Calculated properties

When Cr$_\text{Si}$ in sinoite (disilicon dinitride oxide) (charge -2, spin 2, about C1 symmetry, nucleus: N with 2 Si at 1.65 Å and 1 Cr at 2.02 Å, 2.02 Å from the atom with the most spin) is calculated with PBEsol on HSE06 geometries, the ¹⁴N Fermi contact hyperfine constant is -3.44 MHz, the ¹⁴N dipolar HFCC A$_{dip}$ (A∥ = A$_{iso}$ + 2A_dip) is 0.25 MHz, the ¹⁴N NQCC is -1.34 MHz and the atomic spin population (Voronoi partitioning) is 0.054 electrons.
When a Ca$_\text{Al}$-O$_\text{N}$ pair in w-aluminum nitride (charge +1, spin 1/2, about C1 symmetry, nucleus: N with 4 Al at 1.86 to 1.90 Å, 2.8 Å from the atom with the most spin) is calculated with PBEsol on HSE06 geometries, the ¹⁴N Fermi contact hyperfine constant is 2.19 MHz, the ¹⁴N dipolar HFCC A$_{dip}$ (A∥ = A$_{iso}$ + 2A_dip) is 3.93 MHz, the ¹⁴N NQCC is 0.24 MHz and the atomic spin population (Voronoi partitioning) is 0.074 electrons.
We ran HSE06 on Cd on Ga's site next to Sc on Ga's site in wurtzite GaN in P63mc (charge 0, spin 1/2, about Cs symmetry, nucleus: N with 2 Ga at 1.89 Å, 1 Sc at 2.04 Å and 1 Cd at 2.14 Å, 3.49 Å from the atom with the most spin) and found that its ¹⁴N Fermi contact hyperfine constant is 1.56 MHz, its ¹⁴N dipolar HFCC A$_{dip}$ (A∥ = A$_{iso}$ + 2A_dip) is 3.51 MHz, its ¹⁴N NQCC is -1.38 MHz, its EFG asymmetry parameter η is 0.22, its atomic spin population (Voronoi partitioning) is 0.065 electrons and its s-orbital spin population in the atom's PAW sphere is 0.001 electrons.
When B$_\text{N}$ in boron nitride (BN) in #216 (charge -1, spin 1/2, about C3v symmetry, nucleus: N with 4 B at 1.56 Å, 5.04 Å from the atom with the most spin, mean of 3 alike) is calculated with HSE06, the ¹⁴N Fermi contact hyperfine constant is 0.89 MHz, the ¹⁴N dipolar HFCC A$_{dip}$ (A∥ = A$_{iso}$ + 2A_dip) is 0.23 MHz, the ¹⁴N NQCC is -0.12 MHz, the EFG asymmetry parameter η is 0.31, the atomic spin population (Voronoi partitioning) is 0.003 electrons and the p-projected spin magnetization within the atom's PAW sphere is 0.002 electrons.
We ran r²SCAN on HSE06 geometries on an Al$_\text{Hf}$-N$_\text{O}$ pair in hafnium oxide (HfO$_{2}$) in #29 (charge -1, spin 1/2, on the O site with 3 Hf at a mean 2.10 Å, about C1 symmetry, nucleus: N with 1 Al at 1.97 Å and 2 Hf at 2.22 to 2.23 Å, part of the defect and with the most spin) (remark: the electron may be partly the host's own; in a test radical the isotropic part was over 25% off the all-electron value) and found that its ¹⁴N Fermi contact hyperfine constant is 47.9 MHz and its ¹⁴N dipolar HFCC A$_{dip}$ (A∥ = A$_{iso}$ + 2A_dip) is 38.1 MHz.
When vanadium on the silicon site in β-silicon nitride in #176 (charge -2, spin 3/2, about Cs symmetry, nucleus: N with 2 Si at 1.66 Å and 1 V at 2.00 Å, 2.0 Å from the atom with the most spin) is calculated with HSE06, the ¹⁴N Fermi contact hyperfine constant is -3.84 MHz, the ¹⁴N dipolar HFCC A$_{dip}$ (A∥ = A$_{iso}$ + 2A_dip) is -0.06 MHz, the ¹⁴N NQCC is 1.39 MHz, the EFG asymmetry parameter η is 0.77, the atomic spin population (Voronoi partitioning) is 0.054 electrons and the s-orbital spin population in the atom's PAW sphere is -0.004 electrons.
When a Ga$_\text{Hf}$-N$_\text{O}$ pair in ordered Hf$_{0.5}$Zr$_{0.5}$O$_{2}$ in #7 (polar orthorhombic phase, Hf and Zr in alternate (001) planes, charge -1, spin 1/2, on the O site with 2 Hf and 1 Zr at a mean 2.11 Å, about C1 symmetry, nucleus: N with 1 Ga at 1.95 Å, 1 Hf at 2.22 Å and 1 Zr at 2.25 Å, part of the defect and with the most spin) is calculated with HSE06 (remark: this charge is never the stable one), the ¹⁴N Fermi contact hyperfine constant is 24.4 MHz, the ¹⁴N dipolar HFCC A$_{dip}$ (A∥ = A$_{iso}$ + 2A_dip) is 38.4 MHz, the ¹⁴N NQCC is 5.35 MHz, the EFG asymmetry parameter η is 0.47, the atomic spin population (Voronoi partitioning) is 0.876 electrons and the s-orbital spin population in the atom's PAW sphere is 0.020 electrons.
We ran DD-PBE0 on HSE06 geometries on a Ca$_\text{Zr}$-N$_\text{O}$ pair in monoclinic zirconia (charge +2, spin 1/2, on the O site with 3 Zr at a mean 2.09 Å, about C1 symmetry, nucleus: N with 2 O at 1.33 to 1.37 Å, 2 Zr at 2.48 to 2.58 Å and 1 Ca at 2.94 Å, part of the defect and with the most spin) and found that its ¹⁴N Fermi contact hyperfine constant is 38.0 MHz, its ¹⁴N dipolar HFCC A$_{dip}$ (A∥ = A$_{iso}$ + 2A_dip) is 39.6 MHz, its ¹⁴N NQCC is 4.90 MHz and its atomic spin population (Voronoi partitioning) is 0.640 electrons.
We ran HSE06 on a N$_\text{O}$-Si$_\text{Hf}$ pair in hafnon (hafnium silicate) (charge 0, spin 1/2, about Cs symmetry, nucleus: N with 2 Si at 1.78 to 1.93 Å and 1 Hf at 2.41 Å, part of the defect and with the most spin) and found that its ¹⁴N Fermi contact hyperfine constant is 33.0 MHz, its ¹⁴N dipolar HFCC A$_{dip}$ (A∥ = A$_{iso}$ + 2A_dip) is 40.5 MHz, its ¹⁴N NQCC is 4.85 MHz, its EFG asymmetry parameter η is 0.79, its atomic spin population (Voronoi partitioning) is 0.895 electrons and its s-orbital spin population in the atom's PAW sphere is 0.023 electrons.
We ran r²SCAN on HSE06 geometries on a N$_\text{O}$-N$_\text{O}$ pair in bixbyite indium oxide in #206 (charge +2, spin 1, about C2 symmetry, nucleus: N with 1 N at 1.29 Å and 3 In at 2.25 to 2.47 Å, part of the defect and with the most spin, mean of 2 alike) (remark: in a test radical the isotropic part was over 25% off the all-electron value) and found that its ¹⁴N Fermi contact hyperfine constant is 22.7 MHz and its ¹⁴N dipolar HFCC A$_{dip}$ (A∥ = A$_{iso}$ + 2A_dip) is -11.1 MHz.